DFT results

formula, symmetry, case, method, remark, result
TiAl3-type InPd3, "I4/mmm, no. 139", P = 2.5 GPa, HSE06, -, minimum optical phonon frequency ω_min at the Γ point (imaginary modes negative) 138.5 cm^-1
Cd5SnSe5Te, "P3m1, no. 156", -, r²SCAN, doubtful, volume per atom 24.5 A^3/atom
Zn2IrSr, "R3m, no. 160", "-4.5% (0001) biaxial strain, out-of-plane dimension fixed", SG4, without LO-TO splitting, highest optical phonon frequency at Γ 293 cm^-1
Y2SbO2, "I4/mmm, no. 139", -, GGA-PBEsol, without LO-TO splitting, highest optical phonon frequency at Γ 545 cm^-1
NiSiP, "F-43m, no. 216", -, r²SCAN+rVV10, -, volume per atom 13.5 A^3/atom
GaZn4Si, "Pmmm, no. 47", -, GGA-PBEsol, -, enthalpy of formation 0.12 eV per atom
ordered Mg1.5Cd1.5Zn2Sn, "I4/mmm, no. 139", -, HSE06, -, volume per atom 20.4 A^3/atom
Y2Ag2SeS3, Cm, -, GGA-PBEsol, -, reciprocal of the direction-averaged inverse hole effective mass 0.410 m₀; G_H 21.83 GPa; VRH Young's modulus 57.97 GPa; highest zone-center phonon frequency of the computed cell 284.4 cm^-1; excess enthalpy over a mechanical mixture of C2/m YAgS2 and C2/m YAgSe2 4.415 meV atom⁻¹; polycrystalline Poisson's ratio ν (Hill average) 0.328
SrAuIn2Ge, I4mm, -, HSE06, -, volume per atom 24.8 A^3/atom
ZnTa2O6, Imm2, -, r²SCAN, doubtful, conduction-band effective mass 0.80 m₀
Sr6SSe3Te2, "C2/m, no. 12", -, AM05, doubtful: it includes the strain energy of another functional's geometry, enthalpy of formation -1.90 eV per atom
AlNaGeO4, "I-4, no. 82", -, SevenNet-l3i5 (machine-learned potential), -, volume per atom 14.5 A^3/atom